Q: What does optB88-vdW//r2SCAN+rVV10 give for the reaction RuCpEt(CO)2 → Ru(C5H5)Et(CO)* + CO* (RuCpEt(CO)2 = dicarbonyl(cyclopentadienyl)(ethyl)ruthenium) on clean (0001) surface of cobalt (0.84 nm² cell) (remark: not checked against measurements)?
A: The reaction energy to the adsorbed products relative to the separated reactants (annealed surface) is -2.48 eV.